DFT results

## subsurface interstitial C under the Al-terminated Al3Ta(110) surface, 1.4 C atoms/nm², most stable site up to 2.15 Å deep
rev-vdW-DF2 results
height of C above the clean surface's top atoms: -2.51 Å
distance from C to the nearest Al: 2.04 Å
distance from C to the nearest Ta: 2.05 Å
Bader charge of C: -2.64 e